Calculated properties

| crystal | symmetry | system | method | remark | result | observed |
|---|---|---|---|---|---|---|
| PtAg2Cu3 | Pmmm | Zn substituting for Ag, 1 in 12 | WC | - | DOS near E_F (about ±0.4 eV) 0.335 states/eV per atom | - |
| tetragonal Hf₂SnSb₃ | P4̄m2 | neutral Sn vacancy (V_Sn), 24-site supercell, all Δμ = 0 relative to the elemental phases | SevenNet-0 (machine-learned potential) | - | E_form -0.26 eV | - |
| tetragonal uranium nitride chloride (UNCl) | P4/nmm | (100) slab, 11.4 Å thick film | PBEsol+SOC | - | maximum spin magnetic moment on a single atom 1.617 Bohr magnetons; magnitude of the largest atomic orbital magnetic moment 2.641 Bohr magnetons | - |
| rhombohedral gold (Au) | R3̄m | (0001) slab, 4.8 Å thick film | r²SCAN | - | calculated bandgap 0.00 eV | bulk Au (Fm-3m): band gap = 0 eV (a metal, no gap) |
| hexagonal TiTaAlN | P6̄m2 | - | PBEsol | - | atomic volume 13.3 A^3/atom | - |
| cubic Na₄Cd₄As₃P | P4̄3m | - | PBEsol | - | Hill shear modulus 26.57 GPa; modulus of elasticity (Hill average) 66.94 GPa; maximum phonon frequency at Γ (simulation cell) 254.2 cm-1; ΔH_mix relative to NaCdAs (F4̄3m) and NaCdP (F4̄3m) 2.210 meV/atom; Poisson's ratio (Voigt–Reuss–Hill average) 0.260; polycrystalline longitudinal sound velocity 4.087 km s⁻¹ | - |
| cubic Lu₃TlC | Pm3̄m | - | TM | - | DOS near E_F (about ±0.4 eV) 0.229 states/eV per atom | - |
| orthorhombic Ca₂Pd₂Si | Fdd2 | neutral Si antisite on the Pd site (Si_Pd), 30-site supercell, all Δμ = 0 relative to the elemental phases | PBEsol | - | E_form 0.99 eV | - |
| In4GaAlP6 | P3m1 | - | DD-RSH-CAM | - | calculated largest energy gap near the Fermi level 1.550 eV; calculated highest occupied to lowest unoccupied eigenvalue gap 1.550 eV | - |
| monoclinic Cd₃Zn₃Te₂S₂Se₂ | Cm | - | BEEF-vdW | - | calculated bandgap 0.27 eV | - |
| trigonal NiCu₅ | P3̄m1 | (112̄0) slab, 5.0 Å thick film | HSE12s | - | magnetization M 0.16 Bohr magnetons per atom | - |
| fergusonite YNbO4 | C2/c | Sr substituting for Nb, 1 in 4 | r²SCAN | - | net spin magnetisation per cell 3 Bohr magnetons; maximum spin magnetic moment on a single atom 0.593 Bohr magnetons | - |
| Mn3Rh2Pt | P-3m1 | (10-10) surface, 3.7 Å film | PBEsol | - | mean distance to the closest neighbouring atom 2.489 Å; film thickness (nucleus to nucleus) 2.701 Å; shortest interatomic distance 2.405 Å | - |
| tetragonal TiPd₄ | I4/m | (001) slab, 5.8 Å thick film | r²SCAN | - | mean distance to the closest neighbouring atom 2.661 Å; film thickness (nucleus to nucleus) 3.834 Å; shortest interatomic distance 2.577 Å | - |
| monoclinic Mg₄Ru₂AlIn | C2/m | - | PET-OMat-S (machine-learned potential) | - | transverse elastic wave velocity in the polycrystal 2.494 km s⁻¹; Debye temperature derived from elastic moduli 313.4 K | - |
| triclinic CuGeF₆ | P1̄ | neutral Cu antisite on the Ge site (Cu_Ge), 32-site supercell, all Δμ = 0 relative to the elemental phases | PBEsol | doubtful | E_form 5.80 eV | - |